SiH-Si + HF2⁻ reaction in water (Si–Si cleavage below the dimer, H-capped Si9 cluster of Si(100)), associative attack at 1 molar etchant, with 3 more water molecules included explicitly by r2SCAN-D4/SMD//B3LYP-D4 (remark: this method missed its lab check) → G_rel of the reactant complex (RC) at 25 °C, with the infinitely separated reactants set to zero 28.7 kJ mol⁻¹, G(TS1) − ΣG(isolated reactants) at 25 °C (Si–F bond formation and 2 H transfers) 68.0 kJ mol⁻¹, G(adduct intermediate) − G(separated reactants) at 25 °C 61.9 kJ mol⁻¹, ΔG(TS2) vs. separated reactants (Si-Si breaks, H transfer, 25 °C) 106.9 kJ mol⁻¹, ΔG(separated reactants → product complex) at 25 °C -40.7 kJ mol⁻¹